| compound | symmetry | system | method | remark | solution enthalpy referenced to the pure solute element [eV] |
|---|---|---|---|---|---|
| Nb3B4 | Immm | single sulfur impurity atom | r2SCAN | it replaces B; with a chemical potential of -0.75 eV for the replaced atom | 2.46 |
| Sr2RhO4 (distrontium rhodate) | I4/mmm | single aluminum impurity atom | r2SCAN | it replaces Rh; with a chemical potential of -1.28 eV for the replaced atom | -7.33 |
| θ-tantalum(III) nitride | P-6m2 | dilute substitutional Ti on the Ta site | r2SCAN | with a chemical potential of -1.59 eV for the replaced atom | -2.22 |
| delta-tungsten mononitride | P-6m2 | single tin impurity atom | r2SCAN | it replaces W; with a chemical potential of 0.0 eV for the replaced atom | 2.40 |